Calculated properties

Formula, Symmetry, Case, Functional, Result
Li2HCl, R-3m, "(11-20) surface, 15.0 Å film", PBEsol, ionization energy 5.45 eV
Sc3GaN4, Pm-3m, -, PBEsol, energy of mixing from ScN and GaN in the Fm-3m structure 62.22 meV/atom